When BiSb2Te4 in R-3m, no. 166 is calculated with r2SCAN, the spin polarisation of the current, negative for the minority spin is 0.00 %, the lowest plasma frequency of any direction is 3.66 eV, the highest plasma frequency of any direction is 5.44 eV, the resistivity times mean free path is 17.3 10⁻¹⁶ Ω m², the resistivity times mean free path, along the best axis is 14.7 10⁻¹⁶ Ω m² and the resistivity times mean free path, along the worst axis is 26.6 10⁻¹⁶ Ω m². We ran r²SCAN+rVV10 on Pt2Te3 in R-3m and found that its spin polarisation of the current, negative for the minority spin is 0.00 %, its root-mean-square Fermi velocity is 4.51 10⁵ m/s, its lowest plasma frequency of any direction is 0.99 eV, its resistivity times mean free path is 43.7 10⁻¹⁶ Ω m², its resistivity times mean free path, along the best axis is 31.9 10⁻¹⁶ Ω m² and its resistivity times mean free path, along the worst axis is 165.7 10⁻¹⁶ Ω m². We ran r2SCAN on Ba5GeBr5 in C2/m and found that its spin polarisation of the current, negative for the minority spin is 0.00 %, its lowest plasma frequency of any direction is 1.65 eV, its highest plasma frequency of any direction is 2.20 eV, its resistivity times mean free path is 57.3 10⁻¹⁶ Ω m², its resistivity times mean free path, along the best axis is 45.7 10⁻¹⁶ Ω m² and its resistivity times mean free path, along the worst axis is 73.0 10⁻¹⁶ Ω m². We ran r2SCAN on BaAuP in P63/mmc and found that its spin polarisation of the current, negative for the minority spin is 0.00 %, its lowest plasma frequency of any direction is 0.60 eV, its highest plasma frequency of any direction is 1.21 eV, its resistivity times mean free path is 192.0 10⁻¹⁶ Ω m², its resistivity times mean free path, along the best axis is 152.6 10⁻¹⁶ Ω m² and its resistivity times mean free path, along the worst axis is 398.0 10⁻¹⁶ Ω m². We ran r2SCAN on hafnium niobium carbide (HfNb2C3) in P-3m1, no. 164 and found that its spin polarisation of the current, negative for the minority spin is 0.00 %, its lowest plasma frequency of any direction is 4.85 eV, its highest plasma frequency of any direction is 5.68 eV, its resistivity times mean free path is 12.3 10⁻¹⁶ Ω m², its resistivity times mean free path, along the best axis is 11.4 10⁻¹⁶ Ω m² and its resistivity times mean free path, along the worst axis is 14.6 10⁻¹⁶ Ω m². When LiZr3Te6 in P-31m is calculated with r²SCAN+rVV10, the spin polarisation of the current, negative for the minority spin is 0.00 %, the root-mean-square Fermi velocity is 4.68 10⁵ m/s, the lowest plasma frequency of any direction is 1.14 eV, the resistivity times mean free path is 34.4 10⁻¹⁶ Ω m², the resistivity times mean free path, along the best axis is 24.7 10⁻¹⁶ Ω m² and the resistivity times mean free path, along the worst axis is 160.9 10⁻¹⁶ Ω m². When Nb3SeS3 in P63/m, no. 176 is calculated with r²SCAN+rVV10, the spin polarisation of the current, negative for the minority spin is 0.00 %, the root-mean-square Fermi velocity is 2.12 10⁵ m/s, the lowest plasma frequency of any direction is 0.79 eV, the resistivity times mean free path is 44.2 10⁻¹⁶ Ω m², the resistivity times mean free path, along the best axis is 18.7 10⁻¹⁶ Ω m² and the resistivity times mean free path, along the worst axis is 138.6 10⁻¹⁶ Ω m². We ran r2SCAN on SrOsSi in P4/nmm and found that its spin polarisation of the current, negative for the minority spin is 0.00 %, its lowest plasma frequency of any direction is 0.68 eV, its highest plasma frequency of any direction is 2.47 eV, its resistivity times mean free path is 40.5 10⁻¹⁶ Ω m², its resistivity times mean free path, along the best axis is 28.5 10⁻¹⁶ Ω m² and its resistivity times mean free path, along the worst axis is 264.7 10⁻¹⁶ Ω m². We ran r²SCAN+rVV10 on the Sr-Pd compound Sr2Pd in C2/m, no. 12 and found that its spin polarisation of the current, negative for the minority spin is 0.00 %, its root-mean-square Fermi velocity is 4.22 10⁵ m/s, its lowest plasma frequency of any direction is 2.29 eV, its resistivity times mean free path is 34.6 10⁻¹⁶ Ω m², its resistivity times mean free path, along the best axis is 28.9 10⁻¹⁶ Ω m² and its resistivity times mean free path, along the worst axis is 41.1 10⁻¹⁶ Ω m². We ran r2SCAN on Y4Si3Se in I4/mmm, no. 139 and found that its spin polarisation of the current, negative for the minority spin is 0.00 %, its lowest plasma frequency of any direction is 3.47 eV, its highest plasma frequency of any direction is 3.92 eV, its resistivity times mean free path is 17.1 10⁻¹⁶ Ω m², its resistivity times mean free path, along the best axis is 16.3 10⁻¹⁶ Ω m² and its resistivity times mean free path, along the worst axis is 19.0 10⁻¹⁶ Ω m². We ran r2SCAN on Hf2BN in Cmcm, no. 63 and found that its spin polarisation of the current, negative for the minority spin is 0.00 %, its lowest plasma frequency of any direction is 3.78 eV, its highest plasma frequency of any direction is 4.79 eV, its resistivity times mean free path is 17.5 10⁻¹⁶ Ω m², its resistivity times mean free path, along the best axis is 15.1 10⁻¹⁶ Ω m² and its resistivity times mean free path, along the worst axis is 21.2 10⁻¹⁶ Ω m². When HfTe in P4/nmm is calculated with r²SCAN+rVV10, the spin polarisation of the current, negative for the minority spin is 0.00 %, the root-mean-square Fermi velocity is 3.53 10⁵ m/s, the lowest plasma frequency of any direction is 2.15 eV, the resistivity times mean free path is 27.2 10⁻¹⁶ Ω m², the resistivity times mean free path, along the best axis is 23.1 10⁻¹⁶ Ω m² and the resistivity times mean free path, along the worst axis is 41.9 10⁻¹⁶ Ω m². We ran r²SCAN+rVV10 on sodium cobalt arsenide (NaCoAs) in P4/nmm, no. 129 and found that its spin polarisation of the current, negative for the minority spin is 0.00 %, its root-mean-square Fermi velocity is 2.78 10⁵ m/s, its lowest plasma frequency of any direction is 1.64 eV, its resistivity times mean free path is 19.3 10⁻¹⁶ Ω m², its resistivity times mean free path, along the best axis is 14.7 10⁻¹⁶ Ω m² and its resistivity times mean free path, along the worst axis is 52.6 10⁻¹⁶ Ω m². We ran r2SCAN on L10 NiCu and found that its spin polarisation of the current, negative for the minority spin is 15 %, its lowest plasma frequency of any direction is 6.17 eV, its highest plasma frequency of any direction is 6.53 eV, its resistivity times mean free path is 6.2 10⁻¹⁶ Ω m², its resistivity times mean free path, along the best axis is 5.8 10⁻¹⁶ Ω m² and its resistivity times mean free path, along the worst axis is 7.2 10⁻¹⁶ Ω m². When Pt2Al in Pmma is calculated with r2SCAN, the spin polarisation of the current, negative for the minority spin is 0.00 %, the lowest plasma frequency of any direction is 1.67 eV, the highest plasma frequency of any direction is 2.10 eV, the resistivity times mean free path is 50.2 10⁻¹⁶ Ω m², the resistivity times mean free path, along the best axis is 40.6 10⁻¹⁶ Ω m² and the resistivity times mean free path, along the worst axis is 67.9 10⁻¹⁶ Ω m². When the Mg-Ag-In compound Mg3Ag6In in P21/m, no. 11 is calculated with r2SCAN, the spin polarisation of the current, negative for the minority spin is 0.00 %, the lowest plasma frequency of any direction is 6.24 eV, the highest plasma frequency of any direction is 7.35 eV, the resistivity times mean free path is 12.7 10⁻¹⁶ Ω m², the resistivity times mean free path, along the best axis is 10.8 10⁻¹⁶ Ω m² and the resistivity times mean free path, along the worst axis is 14.8 10⁻¹⁶ Ω m². We ran r2SCAN on NbPt2 in Immm and found that its spin polarisation of the current, negative for the minority spin is 0.00 %, its lowest plasma frequency of any direction is 3.78 eV, its highest plasma frequency of any direction is 8.42 eV, its resistivity times mean free path is 8.7 10⁻¹⁶ Ω m², its resistivity times mean free path, along the best axis is 5.0 10⁻¹⁶ Ω m² and its resistivity times mean free path, along the worst axis is 23.8 10⁻¹⁶ Ω m². We ran r²SCAN+rVV10 on 1T-HfTe2 and found that its spin polarisation of the current, negative for the minority spin is 0.00 %, its root-mean-square Fermi velocity is 3.62 10⁵ m/s, its lowest plasma frequency of any direction is 0.51 eV, its resistivity times mean free path is 146.5 10⁻¹⁶ Ω m², its resistivity times mean free path, along the best axis is 109.1 10⁻¹⁶ Ω m² and its resistivity times mean free path, along the worst axis is 464.7 10⁻¹⁶ Ω m². When Lu2CoGa8 in P4/mmm is calculated with r2SCAN, the spin polarisation of the current, negative for the minority spin is 0.00 %, the lowest plasma frequency of any direction is 3.54 eV, the highest plasma frequency of any direction is 5.84 eV, the resistivity times mean free path is 14.4 10⁻¹⁶ Ω m², the resistivity times mean free path, along the best axis is 11.7 10⁻¹⁶ Ω m² and the resistivity times mean free path, along the worst axis is 27.3 10⁻¹⁶ Ω m². When high-pressure monoclinic NbS3 is calculated with r²SCAN+rVV10, the spin polarisation of the current, negative for the minority spin is 0.00 %, the root-mean-square Fermi velocity is 4.84 10⁵ m/s, the lowest plasma frequency of any direction is 0.18 eV, the resistivity times mean free path is 64.3 10⁻¹⁶ Ω m², the resistivity times mean free path, along the best axis is 22.1 10⁻¹⁶ Ω m² and the plasma frequency along a is 0.55 eV. When ZrCoGe2 in Cmcm is calculated with r²SCAN+rVV10, the spin polarisation of the current, negative for the minority spin is 0.00 %, the root-mean-square Fermi velocity is 4.60 10⁵ m/s, the lowest plasma frequency of any direction is 2.61 eV, the resistivity times mean free path is 15.0 10⁻¹⁶ Ω m², the resistivity times mean free path, along the best axis is 9.9 10⁻¹⁶ Ω m² and the resistivity times mean free path, along the worst axis is 32.2 10⁻¹⁶ Ω m². When the Zr-Rh-Cu compound ZrRhCu2 in I4/mmm, no. 139 is calculated with r²SCAN+rVV10, the spin polarisation of the current, negative for the minority spin is 0.00 %, the root-mean-square Fermi velocity is 6.05 10⁵ m/s, the lowest plasma frequency of any direction is 3.83 eV, the resistivity times mean free path is 15.1 10⁻¹⁶ Ω m², the resistivity times mean free path, along the best axis is 13.0 10⁻¹⁶ Ω m² and the resistivity times mean free path, along the worst axis is 22.1 10⁻¹⁶ Ω m². We ran r2SCAN on the Ta-Al compound TaAl in P4/mmm, no. 123 and found that its spin polarisation of the current, negative for the minority spin is 0.00 %, its lowest plasma frequency of any direction is 4.92 eV, its highest plasma frequency of any direction is 6.68 eV, its resistivity times mean free path is 12.4 10⁻¹⁶ Ω m², its resistivity times mean free path, along the best axis is 9.0 10⁻¹⁶ Ω m² and its resistivity times mean free path, along the worst axis is 15.2 10⁻¹⁶ Ω m². When Ti6Si2B in P-62m, no. 189 is calculated with r2SCAN, the spin polarisation of the current, negative for the minority spin is 0.00 %, the lowest plasma frequency of any direction is 1.86 eV, the highest plasma frequency of any direction is 4.46 eV, the resistivity times mean free path is 17.6 10⁻¹⁶ Ω m², the resistivity times mean free path, along the best axis is 8.0 10⁻¹⁶ Ω m² and the resistivity times mean free path, along the worst axis is 44.1 10⁻¹⁶ Ω m².